Simulation summary

formula, symmetry, functional, result
LiAc2FeO6, Fm-3m, r2SCAN+U, average QTAIM atomic volume of Li 2.7 Å3; average QTAIM atomic volume of Fe 6.0 Å3; average QTAIM atomic volume of Ac 19.4 Å3; average QTAIM atomic volume of O 11.8 Å3
MoTe4Br, P-1, r2SCAN+rVV10, average QTAIM atomic volume of Mo 15.1 Å3; average QTAIM atomic volume of Te 33.4 Å3; average QTAIM atomic volume of Br 34.6 Å3
La2RhAu3Al4, P-4m2, r²SCAN, bulk modulus B 106 GPa
K3AsBr6, P21/c, r2SCAN+rVV10, density-of-states mass of conduction electrons 2.1 m₀; effective density of states in the conduction band at room temperature 7.9e+19 per cm³; energy separation to the next conduction band 0.00 eV; effective mass of a hole (m*_h) 5.6 m₀; density of states effective mass of holes 6.3 m₀; hole effective density of states (Nv) at room temperature 4e+20 per cm³
Sc3NiPd2Sn3, P-62m, r²SCAN, calculated energy band gap 0.00 eV
HfTa2Fe9, R-3m, r²SCAN, EFG V_zz (Hf) 17.0 ×10²¹ V/m²; EFG asymmetry (Hf) 0.00; Hf NQCC (absolute value) 1388 MHz; highest ν_NQR(Hf) 297 MHz; EFG V_zz (Ta) 6.05 ×10²¹ V/m²; EFG asymmetry (Ta) 0.00
TlReCl4, P-1, r2SCAN+rVV10, energy above hull (E_hull) 67 meV/atom; atomization energy per atom 3.61 eV per atom; mass density 5.52 g cm⁻³; formation energy per atom including spin-orbit coupling -0.964 eV per atom
RbLiHgSe2, I-4m2, r2SCAN+rVV10 shifted to the HSE06 gap, "calculated absorption edge offset above E_g 0.08 eV; threshold energy for direct absorption of 10 per micrometer 2.64 eV; linear absorption coefficient (direct transitions, 589 nm) 5.5 per μm; theoretical maximum power conversion efficiency of a 0.5 μm thick solar cell from direct absorption 28.0 %"
Rb3Np2O5F2, Cmmm, r2SCAN+U, volume per atom 18.3 Å³ per atom
LaIr6Sn4, P-6m2, r²SCAN, EFG V_zz (La) -7.03 ×10²¹ V/m²; EFG asymmetry (La) 0.00; La NQCC (absolute value) 35.0 MHz; highest ν_NQR(La) 7.50 MHz
C6H10N8O8Zn3, P21/c, r2SCAN+rVV10 shifted to the HSE06 gap, RI at 589 nm (16° from the c axis) 1.52; index of refraction along b at a wavelength of 589 nm 1.70; RI at 589 nm (vibration direction 24° from a) 1.74
SrPtSb, P63/mmc, r2SCAN+rVV10, reflectance at 450 nm 37 %; reflectance at 550 nm 44 %; reflectance at 633 nm 55 %; reflectance at 650 nm 55 %